Computed values

amorphous Ta$_2$O$_5$ surface with an OH density of 4.7 nm⁻², reaction O-[C3H9Si]* + Ru(EtCp)2 → O-Ru(EtCp)* + [C3H9Si]EtCp (Ru(EtCp)2 = bis(ethylcyclopentadienyl)ruthenium) at a full inhibitor layer of (dimethylamino)trimethylsilane (bound by SiMe3(NMe2) + H* → SiC3H9* + C2H7N; 3.9 per nm²), lateral cell area 1.27 nm², under 10 Pa of gas by transition-state theory on r²SCAN+rVV10 (remark: not checked against measurements; from a constrained structure, not a true saddle; one patch of a glass that a learned potential made; the slab has a lower form; with estimated vibrations) => log10 of the reaction probability per collision (250 °C) -62.0